B3 AlP, point defect Br_P | DD-RSH-CAM (remark: this charge state isn't settled) | dNN(Br–Al) at q = 0 2.61 Å | off-centre displacement of the Br atom at charge 0 0.03 Å